- Ba2TcH7 (Cm), +4.5% shear strain between [001] and [010]: PBEsol mean distance to the nearest neighbour 1.883 Å
- ordered Sn0.5Ge0.5N (I-42d, no. 122), lattice parameters set to ZnGeN2 values: r²SCAN mean distance to the nearest neighbour 1.864 Å